A Zn atom (with a share of the trapped electrons; neighbours O at 2.08, 2.15, 2.22 and 2.23 Å; nearest metal In at 2.56 Å; 4.61 Å from the defect) at interstitial H (charge -1; as a hydroxyl; nearest metals Ga at 2.3 Å, In at 2.4 Å, Ga at 2.4 Å, Ga at 2.6 Å and In at 3.0 Å) in non-crystalline InGaZnO4 was studied in r2SCAN ΔSCF (remark: not checked against measurements; a learned potential made the glass; metals trap two of the electrons, and in HSE06 such forms are almost never as stable as charge +1; includes a lasting rearrangement of the glass; without the cell's charged background, about 0.2 eV higher per unit of positive charge), where its Zn 2p binding energy relative to the average for zinc in the defect-free film equals 0.09 eV.